First-principles data

r2SCAN predicts that orthorhombic La2PPd8 in Amm2, #38 has a n(La 5d) per atom summed over filled states of 1.9, an occupied La 5d band center relative to the Fermi level of -2.88 eV, a n(La 4f) per atom summed over filled states of 0.2, an occupied La 4f band center relative to the Fermi level of -2.23 eV, a n(Pd 4d) per atom summed over filled states of 9.3 and an occupied Pd 4d band center relative to the Fermi level of -3.02 eV. r²SCAN+rVV10 gives tetragonal AsEu2Rb2Sb in P4mm, #99 an E_form of -0.94 eV atom⁻¹. r2SCAN gives AgZn2GaAl in P21/m a hyperbolic bandwidth of 0.00 eV and a mean imaginary part of the interband dielectric function from 800 to 2500 nm of 52. r²SCAN+rVV10 predicts that monoclinic AsCsHRb in Cm, #8 has an energy separation ΔE to the next valence band of 0.50 eV. r²SCAN+U predicts that monoclinic Ba2CeNbO6 in C2/m, #12 has an electron density-of-states effective mass of 0.99 mₑ, a NC (300 K) of 2.5e+19 cm^-3, a spacing of the two lowest conduction bands in the spin channel of the CBM of 0.10 eV, an energy of the opposite-spin conduction band minimum above the CBM of 0.06 eV, a hole DOS mass mdh of 35 mₑ and an effective density of states at the valence band edge at room temperature of 5.2e+21 cm^-3. r2SCAN gives tetragonal BaGaInPd2 in P4/nmm, #129 a n(In 5p) per atom summed over filled states of 2.1, an occupied In 5p band center relative to the Fermi level of -2.79 eV, a n(Ga 4s) per atom summed over filled states of 1.4, an occupied Ga 4s band center relative to the Fermi level of -6.34 eV, a n(Ga 4p) per atom summed over filled states of 2.2 and an occupied Ga 4p band center relative to the Fermi level of -2.47 eV. r²SCAN shifted to the HSE06 gap gives monoclinic CuGeO6Te in C2/c, #15 a refractive index at 589 nm for light polarized along b of 1.99, a refractive index n for 589 nm light polarised almost normal to the a–b plane of 1.99 and a n(589 nm) at 7° from the a axis of 2.01. r²SCAN+rVV10 gives monoclinic Se4SnTl2U in P2/m, #10 a saturation magnetization of 0.099 T. r2SCAN gives cubic BaH6IrNa in F-43m, #216 an E above hull of 0.0 meV atom⁻¹, an E_coh per atom of 3.32 eV atom⁻¹, a calculated density of 5.04 g/cc and a formation energy per atom including spin-orbit coupling of -0.625 eV atom⁻¹. r²SCAN+rVV10 predicts that monoclinic C11H10N2O in Cc, #9 has a compression modulus of 14 GPa. r²SCAN + spin-orbit coupling predicts that orthorhombic Co3Ni in Pmmn, #59 has an orbital moment per Ni atom (M ∥ a) of 0.035 μB and a Ni orbital moment for magnetization along the c axis of 0.033 μB. r²SCAN+rVV10 gives monoclinic AgNSr6 in C2/m, #12 a compression modulus of 19 GPa.